First-principles data

Crystal, Space group, Theory, Remark, Mixing energy relative to Ge3Si3N8 and Ge3Sn3N8 in the R-3m structure [meV per atom]
Ge3SnSi2N8, R-3m, PBE+D3(BJ), doubtful: it includes the strain energy of another functional's geometry, 92.15